Simulation summary

According to HSE03, NaLaTi$_2$O$_6$ in P4/mmm (+2% (110) biaxial strain) has a calculated band gap of 3.04 eV.
According to PBEsol, erlichmanite (OsS$_2$) has a calculated band gap of 0.00 eV. In experiments on OsS2 (Pa-3), the optical gap is 2.0 eV (300 K, direct).
At the LDA level, TaNbC$_2$ in C2/m (with the lattice vectors of TaWC$_2$) shows a calculated band gap of 0.00 eV.
At the r2SCAN level, HgAg$_3$ in Pm$\bar{3}$m shows a calculated band gap of 0.00 eV.
At the PBE0@PBE level, Sn$_3$S$_5$Se in P3m1 (-2.25% (0001) biaxial strain) shows a calculated band gap of 1.94 eV.
According to revPBE, Na8SeS3 in Pm-3m has a calculated band gap of 2.49 eV.
According to WC+SOC, CuPt-ordered InGaAs2 in R3m (+1% biaxial strain in the (0001) plane) has a calculated band gap of 0.00 eV. In experiments on Ga0.5In0.5As (alloy, F-43m), the band gap is 0.72 eV (polycrystal, 300 K, direct, n = 5e16 to 2.5e18 cm-3, photoconductivity).
According to HSE06@PBE, LaLuAl$_2$O$_6$ in R32 (-1.2% (0001) biaxial strain) (remark: doubtful: the result may have an error that comes from the set-up or the analysis) has a calculated band gap of 7.24 eV.